[LAK on r²SCAN geometries] amorphous In-Ga oxide (In:Ga = 1:5), O atom (bonded to 1 In and 2 Ga; 2.09 Å from the defect) at interstitial H (charge -1; as a hydroxyl; nearest metals Ga at 2.5 Å, Ga at 2.6 Å, Ga at 2.8 Å, Ga at 3.0 Å and Ga at 3.2 Å) (remark: such values missed their lab check; a learned potential made the glass; metals trap two of the electrons, and in HSE06 such forms are almost never as stable as charge +1; includes a lasting rearrangement of the glass): C_Q(¹⁷O) = 3.65 MHz
[r²SCAN with semicore states] a-InGaZnO (In:Ga:Zn = 5:1:3), O atom (bonded to 3 In and 1 Ga at 2.13 to 2.29 Å), defect-free quenched configuration #6 (remark: such values missed their lab check; a learned potential made the glass): C_Q(¹⁷O) = 3.06 MHz
[LAK on r²SCAN geometries] indium zinc oxide (amorphous, 2 In per 1 Zn), O atom (bonded to 3 In and 1 Zn at 2.07 to 2.14 Å), defect-free quenched configuration #6 (remark: such values missed their lab check; a learned potential made the glass): C_Q(¹⁷O) = 3.00 MHz
[r2SCAN] amorphous Ga-Zn oxide (Ga:Zn = 1:2), O atom (neighbours Ga at 1.86 Å (which has 4 O), Zn at 2.01 Å (3 O), Zn at 2.05 Å (4 O), Zn at 2.15 Å (4 O); 2.57 Å from the defect) at an O vacancy with one H 3.9 Å away (charge -1; as H on metal; the missing O was bonded to 1 Ga and 3 Zn; the metals nearest to the vacant site are Zn at 1.5 Å, Zn at 1.6 Å, Zn at 1.8 Å, Zn at 2.0 Å and Zn at 3.3 Å) (remark: such values missed their lab check; a learned potential made the glass; metals trap two of the electrons, and in HSE06 such forms are almost never as stable as charge +1): C_Q(¹⁷O) = -2.52 MHz, quadrupole asymmetry parameter η = 0.22
[LAK on r²SCAN geometries] amorphous In-Ga-Zn oxide (In:Ga:Zn = 1:2:1), O atom (bonded to 3 In and 1 Zn; 3.42 Å from the defect) at an O vacancy (charge 0; the missing O was bonded to 1 In and 2 Zn; nearest metals Zn at 1.6 Å, In at 1.6 Å, Zn at 1.9 Å, Ga at 3.4 Å and Ga at 3.6 Å) (remark: such values missed their lab check; a learned potential made the glass): C_Q(¹⁷O) = -0.97 MHz
[HSE06 on r²SCAN geometries] a-InGaZnO (In:Ga:Zn = 2:3:1), O atom (bonded to 1 In, 2 Ga and 1 Zn; 3.07 Å from the defect) at an O vacancy holding two H (charge +2; as one H on metal and a hydroxyl; the missing O was bonded to 1 In and 2 Ga; nearest metals Ga at 1.9 Å, In at 1.9 Å, Ga at 3.1 Å, Ga at 3.2 Å and Ga at 3.6 Å) (remark: such values missed their lab check; a learned potential made the glass; includes a lasting rearrangement of the glass): C_Q(¹⁷O) = 3.80 MHz
[LAK on r²SCAN geometries] a-InGaZnO (In:Ga:Zn = 3:2:1), O atom (bonded to 2 Ga and 1 Zn; to 1 In, 2 Ga and 1 Zn without the defect; 3.04 Å from the defect) at interstitial H (charge -1; as a hydroxyl; nearest metals Ga at 2.4 Å, In at 2.8 Å, In at 3.0 Å, In at 3.2 Å and Ga at 3.2 Å) (remark: such values missed their lab check; a learned potential made the glass; it may ionize in a larger cell; metals trap two of the electrons, and in HSE06 such forms are almost never as stable as charge +1; includes a lasting rearrangement of the glass): C_Q(¹⁷O) = -3.57 MHz
[r2SCAN] gallium zinc oxide (amorphous, 2 Ga per 1 Zn), O atom (bonded to 2 Ga and 1 Zn; 2.45 Å from the defect) at interstitial H (charge -1; as H on metal; nearest metals Zn at 1.6 Å, Ga at 1.9 Å, Ga at 2.9 Å, Ga at 2.9 Å and Ga at 3.0 Å) (remark: such values missed their lab check; a learned potential made the glass; usually not the lowest form at this charge; the sign means little, as η is near 1): C_Q(¹⁷O) = -4.33 MHz, quadrupole asymmetry parameter η = 0.98
[LAK on r²SCAN geometries] indium gallium oxide (amorphous, 1 In per 1 Ga), O atom (neighbours Ga at 1.86 Å (which has 4 O), Ga at 1.95 Å (4 O), In at 2.06 Å (6 O); 2.61 Å from the defect) at an O vacancy holding two H (charge 0; as two H on metals; the missing O was bonded to 2 In and 1 Ga; nearest metals Ga at 1.7 Å, In at 2.2 Å, In at 2.2 Å, In at 3.6 Å and Ga at 3.7 Å) (remark: such values missed their lab check; a learned potential made the glass): C_Q(¹⁷O) = 5.54 MHz, quadrupole asymmetry parameter η = 0.17
[LAK on r²SCAN geometries] amorphous Ga-Zn oxide (Ga:Zn = 1:1), O atom (bonded to 1 Ga and 3 Zn; 3.43 Å from the defect) at an O vacancy (charge 0; the missing O was bonded to 2 Ga and 1 Zn; nearest metals Ga at 1.2 Å, Ga at 1.6 Å, Zn at 2.1 Å, Zn at 2.8 Å and Ga at 3.2 Å) (remark: such values missed their lab check; a learned potential made the glass): C_Q(¹⁷O) = 2.10 MHz
[r2SCAN] InGaZnO4 (amorphous, low density, 4.75 g/cm³), O atom (bonded to 1 In, 1 Ga and 1 Zn; 3.15 Å from the defect) at an O vacancy holding one H (charge +1; as H on metal; the missing O was bonded to 2 In and 1 Ga; nearest metals Ga at 1.7 Å, In at 2.2 Å, In at 2.3 Å, Ga at 3.0 Å and Zn at 3.1 Å) (remark: such values missed their lab check; a learned potential made the glass): C_Q(¹⁷O) = 5.65 MHz, quadrupole asymmetry parameter η = 0.26
[r²SCAN with semicore states] a-InGaZnO (In:Ga:Zn = 2:1:2), O atom (bonded to 1 In, 1 Ga and 2 Zn at 1.83 to 2.32 Å), defect-free quenched configuration #7 (remark: such values missed their lab check; a learned potential made the glass): C_Q(¹⁷O) = -3.84 MHz
[r2SCAN] amorphous In2O3, O atom (neighbours In at 2.13 Å (which has 6 O), In at 2.17 Å (6 O), In at 2.21 Å (5 O), In at 2.31 Å (6 O); 2.37 Å from the defect) at an O vacancy holding one H (charge +1; as H on metal; the missing O was bonded to 4 In; nearest metals In at 2.0 Å, In at 2.4 Å, In at 2.5 Å, In at 2.6 Å and In at 3.4 Å) (remark: such values missed their lab check; a learned potential made the glass): C_Q(¹⁷O) = 1.10 MHz, quadrupole asymmetry parameter η = 0.24
[r²SCAN with semicore states] indium gallium oxide (amorphous, 1 In per 2 Ga), O atom (bonded to 1 In and 2 Ga at 1.85 to 2.30 Å), defect-free quenched configuration #3 (remark: such values missed their lab check; a learned potential made the glass): C_Q(¹⁷O) = 6.19 MHz
[LAK on r²SCAN geometries] indium zinc oxide (amorphous, 5 In per 1 Zn), O atom (bonded to 4 In; 3.99 Å from the defect) at an O vacancy (charge +2; the missing O was bonded to 4 In; nearest metals In at 2.4 Å, In at 2.4 Å, In at 2.5 Å, In at 2.6 Å and Zn at 3.7 Å) (remark: such values missed their lab check; a learned potential made the glass): C_Q(¹⁷O) = 2.53 MHz